Within PET-OMat-S (machine-learned potential), TiPtCo2 (P21/m, No. 11) is found to have a formation enthalpy of -0.5 eV atom⁻¹.

Within hybrid DFT (HSE06), the (010) MgCdS2 surface (Pmc21, No. 26) (d_slab = 14.1 Å) is found to have a mean distance to the closest neighbouring atom of 2.448 Å, a slab thickness between the outermost nuclei of 11.99 Å and a minimum atomic pair distance r_min of 2.400 Å.

Hf3TaMn2Au18 (I4mm, No. 107) was studied in N12, where its density of electronic states g(E) within roughly 0.4 eV on either side of the Fermi level equals 0.988 states/eV per atom, its spin polarization P close to the Fermi level equals -21.81 % and its maximum local spin moment equals 3.968 Bohr magnetons.

Within hybrid DFT (HSE06), the (001) facet of zinc diarsenide (ZnAs2) (P43212, No. 96) (d_slab = 19.3 Å) is found to have a surface energy of 0.4 J m-2.